* gaseous WOF4, 10 Pa in N2 carrier gas at 100 Pa: PBE0-D3(BJ) (remark: not checked against measurements) log10 of the equilibrium fraction of formula units that are monomers (100 °C) 0.0, log10 of the equilibrium fraction of formula units that are monomers (200 °C) 0.0, log10 of the equilibrium fraction of formula units that are monomers (300 °C) 0.0, log10 of the equilibrium fraction of formula units that are monomers (400 °C) 0.0
* gaseous CuI, 10 Pa in 100 Pa of N2: ωB97M-V//PBE0-D3(BJ) (remark: not checked against measurements; unsure, as CCSD(T) disagrees) log10 of the equilibrium fraction of formula units that are monomers (100 °C) -15.4, log10 of the equilibrium fraction of formula units that are monomers (200 °C) -10.5, log10 of the equilibrium fraction of formula units that are monomers (300 °C) -7.3, log10 of the equilibrium fraction of formula units that are monomers (400 °C) -5.0
* gaseous MoO2I2, 10 Pa in N2 carrier gas at 100 Pa: CCSD(T)//PBE0-D3(BJ) (remark: not checked against measurements) log10 of the equilibrium fraction of formula units that are monomers (100 °C) 0.0, log10 of the equilibrium fraction of formula units that are monomers (200 °C) 0.0, log10 of the equilibrium fraction of formula units that are monomers (300 °C) 0.0, log10 of the equilibrium fraction of formula units that are monomers (400 °C) 0.0
* gaseous AlCl3, 10 Pa in N2 carrier gas at 100 Pa: CCSD(T)//PBE0-D3(BJ) (remark: not checked against measurements) log10 of the equilibrium fraction of formula units that are monomers (100 °C) -2.7, log10 of the equilibrium fraction of formula units that are monomers (200 °C) -0.8, log10 of the equilibrium fraction of formula units that are monomers (300 °C) 0.0, log10 of the equilibrium fraction of formula units that are monomers (400 °C) 0.0
* gaseous WO2Cl2, 10 Pa in N2 carrier gas at 100 Pa: r2SCAN-D4//PBE0-D3(BJ) (remark: not checked against measurements) log10 of the equilibrium fraction of formula units that are monomers (100 °C) 0.0, log10 of the equilibrium fraction of formula units that are monomers (200 °C) 0.0, log10 of the equilibrium fraction of formula units that are monomers (300 °C) 0.0, log10 of the equilibrium fraction of formula units that are monomers (400 °C) 0.0
* gaseous CuCl, 10 Pa in 100 Pa of N2: PBE0-D3(BJ) (remark: not checked against measurements) log10 of the equilibrium fraction of formula units that are monomers (100 °C) -17.9, log10 of the equilibrium fraction of formula units that are monomers (200 °C) -12.3, log10 of the equilibrium fraction of formula units that are monomers (300 °C) -8.8, log10 of the equilibrium fraction of formula units that are monomers (400 °C) -6.3
* gaseous TiI4, 10 Pa in N2 carrier gas at 100 Pa: ωB97M-V//PBE0-D3(BJ) (remark: not checked against measurements) log10 of the equilibrium fraction of formula units that are monomers (100 °C) 0.0, log10 of the equilibrium fraction of formula units that are monomers (200 °C) 0.0, log10 of the equilibrium fraction of formula units that are monomers (300 °C) 0.0, log10 of the equilibrium fraction of formula units that are monomers (400 °C) 0.0
* gaseous TiBr4, 10 Pa in 100 Pa of N2: ωB97M-V//PBE0-D3(BJ) (remark: not checked against measurements) log10 of the equilibrium fraction of formula units that are monomers (100 °C) 0.0, log10 of the equilibrium fraction of formula units that are monomers (200 °C) 0.0, log10 of the equilibrium fraction of formula units that are monomers (300 °C) 0.0, log10 of the equilibrium fraction of formula units that are monomers (400 °C) 0.0
* gaseous MoCl5, 10 Pa in N2 carrier gas at 100 Pa: ωB97M(2)//PBE0-D3(BJ) (remark: not checked against measurements; a ground state's spin is unsure) log10 of the equilibrium fraction of formula units that are monomers (100 °C) 0.0, log10 of the equilibrium fraction of formula units that are monomers (200 °C) 0.0, log10 of the equilibrium fraction of formula units that are monomers (300 °C) 0.0, log10 of the equilibrium fraction of formula units that are monomers (400 °C) 0.0
* gaseous RhCl(CO)2, 10 Pa in N2 carrier gas at 100 Pa: PBE0-D3(BJ) (remark: not checked against measurements) log10 of the equilibrium fraction of formula units that are monomers (100 °C) -9.4, log10 of the equilibrium fraction of formula units that are monomers (200 °C) -5.9, log10 of the equilibrium fraction of formula units that are monomers (300 °C) -3.6, log10 of the equilibrium fraction of formula units that are monomers (400 °C) -2.0
* gaseous ZrBr4, 10 Pa in N2 carrier gas at 100 Pa: r2SCAN-D4//PBE0-D3(BJ) (remark: not checked against measurements) log10 of the equilibrium fraction of formula units that are monomers (100 °C) 0.0, log10 of the equilibrium fraction of formula units that are monomers (200 °C) 0.0, log10 of the equilibrium fraction of formula units that are monomers (300 °C) 0.0, log10 of the equilibrium fraction of formula units that are monomers (400 °C) 0.0
* gaseous MoOCl3, 10 Pa in N2 carrier gas at 100 Pa: r2SCAN-D4//PBE0-D3(BJ) (remark: not checked against measurements; a ground state's spin is unsure) log10 of the equilibrium fraction of formula units that are monomers (100 °C) 0.0, log10 of the equilibrium fraction of formula units that are monomers (200 °C) 0.0, log10 of the equilibrium fraction of formula units that are monomers (300 °C) 0.0, log10 of the equilibrium fraction of formula units that are monomers (400 °C) 0.0
* gaseous WCl5, 10 Pa in N2 carrier gas at 100 Pa: PBE0-D3(BJ) (remark: not checked against measurements; spin-orbit coupling is treated only roughly; a ground state's spin is unsure) log10 of the equilibrium fraction of formula units that are monomers (100 °C) 0.0, log10 of the equilibrium fraction of formula units that are monomers (200 °C) 0.0, log10 of the equilibrium fraction of formula units that are monomers (300 °C) 0.0, log10 of the equilibrium fraction of formula units that are monomers (400 °C) 0.0
* gaseous Al(C2H5)3, 10 Pa in N2 carrier gas at 100 Pa: ωB97M-V//PBE0-D3(BJ) (remark: not checked against measurements) log10 of the equilibrium fraction of formula units that are monomers (100 °C) 0.0, log10 of the equilibrium fraction of formula units that are monomers (200 °C) 0.0, log10 of the equilibrium fraction of formula units that are monomers (300 °C) 0.0, log10 of the equilibrium fraction of formula units that are monomers (400 °C) 0.0
* gaseous CoCl2, 10 Pa in 100 Pa of N2: r2SCAN-D4//PBE0-D3(BJ) (remark: not checked against measurements; a ground state's spin is unsure) log10 of the equilibrium fraction of formula units that are monomers (100 °C) -3.4, log10 of the equilibrium fraction of formula units that are monomers (200 °C) -1.4, log10 of the equilibrium fraction of formula units that are monomers (300 °C) -0.3, log10 of the equilibrium fraction of formula units that are monomers (400 °C) 0.0
* gaseous RuCl2(CO)3, 10 Pa in 100 Pa of N2: r2SCAN-D4//PBE0-D3(BJ) (remark: not checked against measurements) log10 of the equilibrium fraction of formula units that are monomers (100 °C) -6.0, log10 of the equilibrium fraction of formula units that are monomers (200 °C) -3.1, log10 of the equilibrium fraction of formula units that are monomers (300 °C) -1.3, log10 of the equilibrium fraction of formula units that are monomers (400 °C) -0.1